First-principles data

Task: estimate the DFT (r2SCAN) result for La2Ru2Y3 (space group C2/m, No. 12).
Answer: density of states at the Fermi level 0.73 per eV per atom

Q: What does DFT (r2SCAN) give for AgNiTe (space group P4/nmm)?
A: The density of states at the Fermi level is 0.52 per eV per atom.

Q: What does DFT (r2SCAN) give for NiSi2Sm (space group Cmcm, No. 63)?
A: The density of states at the Fermi level is 0.38 per eV per atom.

Task: estimate the DFT (r2SCAN) result for In2IrSn (space group Cmcm, No. 63).
Answer: density of states at the Fermi level 0.33 per eV per atom

Task: estimate the DFT (r2SCAN) result for MnPt3Sb8 (space group R-3, No. 148).
Answer: density of states at the Fermi level 0.17 per eV per atom

Task: estimate the r2SCAN+rVV10 result for AtMnS (space group Pmmn, No. 59).
Answer: density of states at the Fermi level 0.44 per eV per atom

Q: What does DFT (r2SCAN) give for Ga3Ir4La2Ti (space group P-4m2, No. 115)?
A: The density of states at the Fermi level is 0.52 per eV per atom.

Q: What does DFT (r2SCAN) give for Ba3Pd2Zn4 (space group C2/m, No. 12)?
A: The density of states at the Fermi level is 0.57 per eV per atom.

Q: What does r2SCAN+rVV10 give for Te4Y3 (space group Pbam, No. 55)?
A: The density of states at the Fermi level is 0.26 per eV per atom.

Q: What does DFT (r2SCAN) give for InLa2Si3Zn4 (space group P-4m2, No. 115)?
A: The density of states at the Fermi level is 0.28 per eV per atom.

Q: What does DFT (r2SCAN) give for CaSc2Ni9 (space group R-3m)?
A: The density of states at the Fermi level is 0.71 per eV per atom.

Q: What does r2SCAN+rVV10 give for KLiI2Br6 (space group P1)?
A: The density of states at the Fermi level is 0.10 per eV per atom.

Q: What does DFT (r2SCAN) give for Ba3CaGa4 (space group C2/m, No. 12)?
A: The density of states at the Fermi level is 0.84 per eV per atom.

Q: What does DFT (r2SCAN) give for LaNi4P3 (space group P4/mmm, No. 123)?
A: The density of states at the Fermi level is 0.78 per eV per atom.

Q: What does r2SCAN+rVV10 give for As3O2Sr6 (space group I4/mmm, No. 139)?
A: The density of states at the Fermi level is 0.50 per eV per atom.

Task: estimate the r2SCAN+rVV10 result for AuSn4Te5 (space group I4/mmm, No. 139).
Answer: density of states at the Fermi level 0.33 per eV per atom

Task: estimate the r2SCAN+rVV10 result for SSb3Y4 (space group Cmmm, No. 65).
Answer: density of states at the Fermi level 0.24 per eV per atom

Q: What does DFT (r2SCAN) give for Au6MnZn2 (space group C2/c, No. 15)?
A: The density of states at the Fermi level is 0.23 per eV per atom.

Q: What does DFT (r2SCAN) give for Zr4CoAu (space group P4/mmm)?
A: The density of states at the Fermi level is 0.49 per eV per atom.

Task: estimate the DFT (r2SCAN) result for NbOScZr2 (space group P4/mmm, No. 123).
Answer: density of states at the Fermi level 0.62 per eV per atom

Task: estimate the DFT (r2SCAN) result for CoNi2P (space group Pnma, No. 62).
Answer: density of states at the Fermi level 0.38 per eV per atom

Q: What does DFT (r2SCAN) give for Cu18Ga (space group R-3, No. 148)?
A: The density of states at the Fermi level is 0.29 per eV per atom.

Task: estimate the DFT (r2SCAN) result for BiPd3Sb (space group C2/m, No. 12).
Answer: density of states at the Fermi level 0.40 per eV per atom

Q: What does DFT (r2SCAN) give for HfKRhS3 (space group P2_1/m, No. 11)?
A: The density of states at the Fermi level is 0.29 per eV per atom.